Within r2SCAN meta-GGA, defect stannite ZnIn2Se4 is found to have a lowest Γ-point phonon frequency excluding acoustic modes (imaginary reported as negative) of 65.34 cm⁻¹, a mean κ_lat (T = 300 K) of 5.578 W/(m·K), a lattice thermal conductivity κ⊥ (normal to c) at room temperature of 5.546 W/(m·K), a phonon thermal conductivity along the c-axis at room temperature of 5.640 W/(m·K) and a Tr(κL)/3 at room temperature with zero isotopic mass variance of 5.677 W/(m·K).
Within r2SCAN meta-GGA, Cu6SnWSe4S4 in Imm2 is found to have a crystal density of 5.555 g/cm³, a mean nearest-neighbor separation of 2.329 Å, a unit-cell parameter a of 7.786 Å, a length of lattice vector b of 7.843 Å, a lattice parameter c of 11.04 Å and a mean separation ⟨d⟩ between selenium and its 4 closest neighbors of 2.440 Å.
hexagonal ScNb2B6 in P6/mmm was studied in DFT-LDA, where its density of states within about 0.2 eV of the Fermi energy equals 0.203 states/eV per atom.
Within PET-MAD-S 1.6 (machine-learned potential), Cd4Se3Te in R-3m is found to have a lowest Γ-point phonon frequency excluding acoustic modes (imaginary reported as negative) of 39.36 cm⁻¹.